Simulation summary

Within GGA-PBEsol, monoclinic N8Si3Zr3 (space group Pm) is found to have a static permittivity of 13.3.

Within GGA-PBE, trigonal AsO6PbSb (space group P312) is found to have a static permittivity of 18.7.

In the lab, Zr0.5Ti0.5O2 (Pbcn) shows a static permittivity of 42 (microwave range). orthorhombic ordered Zr0.5Ti0.5O2 (space group Pnc2) was studied in GGA-PBE, where its static permittivity equals 40.9.

Within r²SCAN, monoclinic NaSSeY (space group Cm) is found to have a static permittivity of 12.7.

orthorhombic ordered AlP0.5As0.25Sb0.25 (space group Pmm2) was studied in GGA-PBE (remark: doubtful), where its static permittivity equals 11.7.

orthorhombic Cu3S2Se2Ta (space group Cmm2) was studied in GGA-PBE, where its static permittivity equals 6.7.

Ga2AlP2As (space group P3m1) was studied in GGA-PBEsol, where its static permittivity equals 12.6.

cubic ordered Na2Mo0.5W0.5O4 (space group F-43m) was studied in GGA-PBEsol, where its static permittivity equals 6.2.